DFT results

MnNi5As (P4/mmm, #123) by DFT (r2SCAN) => ε2 at 0.5 eV excluding the intraband (Drude) term 50, ε2 at 0.75 eV excluding the intraband (Drude) term 37, ε2 at 1 eV excluding the intraband (Drude) term 41, ε2 at 1.25 eV excluding the intraband (Drude) term 37, ε2 at 1.5 eV excluding the intraband (Drude) term 37, ε2 at 2 eV excluding the intraband (Drude) term 25
K2NaRuF6 (P2_1/c, #14) by DFT (r2SCAN) => average QTAIM atomic volume of K 18.9 Å^3, average QTAIM atomic volume of Na 7.4 Å^3, average QTAIM atomic volume of Ru 12.0 Å^3, average QTAIM atomic volume of F 14.8 Å^3
YMg3Pt2 (C2/m, #12) by DFT (r2SCAN) => yttrium 4d density of states at the Fermi energy per eV per yttrium atom 0.74, platinum 5d density of states at the Fermi energy per eV per platinum atom 0.14
La2Pt3Au4 (Fmmm, #69) by DFT (r2SCAN) => ħω_p (intraband, unscreened) 3.06 eV, lowest of the three principal unscreened plasma energies 2.99 eV, energy of the lowest plasmon mode 11.06 eV, plasmonic quality factor −ε1/ε2 at 633 nm 0.15, total solar absorptance of an opaque surface 42 %, visible light transmittance of a 10 nm film 22 %
BaPdMoO6 (P312) by DFT (r2SCAN) => effective mass of electrons 3.40 m_e
Ba5Re3O15F (P6_3cm, #185) by r2SCAN shifted to the HSE06 gap => RI at 589 nm (polarization ⊥ c) 2.06, index of refraction along c at a wavelength of 589 nm 1.97
BaCo2N2 (I4/mcm, #140) by DFT (r2SCAN) => 5p orbital population per Ba atom (occupied states) 6.0, Ba 5p-band center vs. EF (occupied states) -13.59 eV, 3d orbital population per Co atom (occupied states) 7.6, Co 3d-band center vs. EF (occupied states) -2.29 eV, 2p orbital population per N atom (occupied states) 4.3, N 2p-band center vs. EF (occupied states) -5.23 eV
MgZr3Co8 (R3m) by DFT (r2SCAN) => bulk elastic modulus 151 GPa
PrNi2Ge2 (I4/mmm, #139) by DFT (r2SCAN) => Ni-site Vzz 0.52 ×10²¹ V/m², (Vxx − Vyy)/Vzz at the Ni site 0.00, abs(CQ) for Ni 2.03 MHz, highest nuclear quadrupole resonance frequency of nickel 1.01 MHz, Ge-site Vzz 9.28 ×10²¹ V/m², (Vxx − Vyy)/Vzz at the Ge site 0.00
SrCd(OH)2Cl2 (P3m1) by r2SCAN+rVV10 => E above hull 34 meV/atom, cohesive energy 3.86 eV per atom, mass density 3.90 g/cm^3
NbW6Mo3 (P2_1/m, #11) by DFT (r2SCAN) => ΔEf -0.03 eV per atom
Co3InSn2 (P6/mmm, #191) by DFT (r2SCAN) => average QTAIM atomic volume of Co 13.4 Å^3, average QTAIM atomic volume of In 21.6 Å^3, average QTAIM atomic volume of Sn 20.6 Å^3
ScNi2Sb (P6_3/mmc, #194) by DFT (r2SCAN) => 450 nm reflectance 40 %, 550 nm reflectance 42 %, 633 nm reflectance 45 %, 650 nm reflectance 48 %
Nb4N5 (I4/m, #87) by DFT (r2SCAN) => 450 nm reflectance 39 %, 550 nm reflectance 61 %, 633 nm reflectance 66 %, 650 nm reflectance 67 %
Zr3Pd4As4 (Pm, #6) by DFT (r2SCAN) => theoretical bandgap energy 0.00 eV
Cu3InO6 (Cmmm, #65) by r2SCAN shifted to the HSE06 gap => real part of the refractive index for E ∥ a at 589 nm 3.80, refractive index n along [010] at λ = 589 nm 4.08, index of refraction along c at a wavelength of 589 nm 3.89
Ce3NiPt2Pb2Sn (Amm2, #38) by DFT (r2SCAN) => net magnetization 0.35 μB/atom
K2TlLaO4 (P2/m, #10) by r2SCAN + spin-orbit coupling => VB spin splitting 0.00 meV, valence-band spin-splitting strength αv 0.00 eV Å, spin splitting of the conduction band 0.00 meV, k-linear conduction-band spin-splitting coefficient 0.00 eV Å
C18H28N4O8 (P-1, #2) by r2SCAN+rVV10 => effective mass of electrons 5.00 m_e
OsSeS (P2_1/c, #14) by DFT (r2SCAN) => average QTAIM atomic volume of Os 16.0 Å^3, average QTAIM atomic volume of Se 18.5 Å^3, average QTAIM atomic volume of S 16.6 Å^3
Bi3O4At (P4/mmm, #123) by DFT (r2SCAN) => average QTAIM atomic volume of Bi 19.8 Å^3, average QTAIM atomic volume of O 13.8 Å^3, average QTAIM atomic volume of At 43.5 Å^3
HfZr5Al2 (Pbam) by DFT (r2SCAN) => spectral position of the reflectivity minimum 630 nm, reflectance at the dip 53 %
K5Y2Si4O13F (P2_1/m, #11) by DFT (r2SCAN) => ΔEf -3.04 eV per atom
Li2Ta4O11 (R-3c, #167) by DFT (r2SCAN) => avg. Bader charge (Li) 0.93 e, avg. Bader charge (Ta) 3.07 e, avg. Bader charge (O) -1.28 e
Sr2Pd3PtIn4 (P-4m2) by DFT (r2SCAN) => real part of the dielectric constant at a wavelength of 633 nm -12, ε″(633 nm) 11
CuGaAl4Se8 (P-42m, #111) by DFT (r2SCAN) => theoretical smallest direct gap 1.42 eV
TlCeMo2O8 (P-3m1, #164) by r2SCAN+U shifted to the HSE06 gap => RI at 589 nm (polarization ⊥ c) 1.85, index of refraction along c at a wavelength of 589 nm 1.89
ScCuZn (P-6m2, #187) by DFT (r2SCAN) => real part of the dielectric constant at a wavelength of 633 nm -11, ε″(633 nm) 9.8
NaCrGeSe3 (P2_1/m, #11) by r2SCAN+rVV10 => avg. spin mag. moment per Cr (own + induced) 3 μ_B
GeAs4S8 (F-43m, #216) by DFT (r2SCAN) => density of states effective mass for electrons 0.80 m_e, NC (300 K) 1.8e+19 per cm³, CB1–CB2 separation 1.21 eV, effective mass of a hole (m*h) 0.72 m_e, m*_DOS,h 3.0 m_e, effective density of states at the valence band edge at 300 K 1.3e+20 per cm³
Mg4In3Sn (Pmma, #51) by DFT (r2SCAN) => avg. Bader charge (Mg) 1.43 e, avg. Bader charge (In) -1.37 e, avg. Bader charge (Sn) -1.61 e
Sc4GaC2Bi (P-6m2, #187) by DFT (r2SCAN) => C11 196 GPa, C12 67.4 GPa, C13 40.6 GPa, C33 185 GPa, C44 51.6 GPa